DFT results

Compound; Symmetry; Theory; Result
Cu3NbSe3S; #160; DFT (r2SCAN); enthalpy of formation -0.6 eV/atom
CaIr2P2; #154; DFT (r2SCAN); "avg. on-site spring constant k of Ca 67 N/m; avg. on-site spring constant k of Ir 271 N/m; avg. on-site spring constant k of P 269 N/m"